DFT results

Compound & Symmetry & System & Method & Volume [Å³/atom] \\
\hline
ThPt2Si2 & No. 139 & under biaxial strain of -2.4% in the (100) plane & PET-MAD-S 1.6 (machine-learned potential) & 17.2 \\